Simulation summary

crystal	case	method	remark	E_TS relative to the separated reactants [eV]	activation barrier from the adsorbed state [eV]
amorphous HfO2 with 6.7 OH/nm²	reaction [C2H3O2]* + Ru(tmm)(CO)3 → [C2H3O2]Ru(tmm)(CO)2* + CO (Ru(tmm)(CO)3 = tricarbonyl(trimethylenemethane)ruthenium) at a full inhibitor layer of acetic acid (bound by AcOH + OH* → C2H3O2* + H2O; 6.7 per nm²), simulation cell cross-section 1.19 nm²	HSE06-D3(BJ)//r²SCAN+rVV10	not checked against measurements; an unconfirmed saddle; one patch of a glass that a learned potential made	1.32	1.97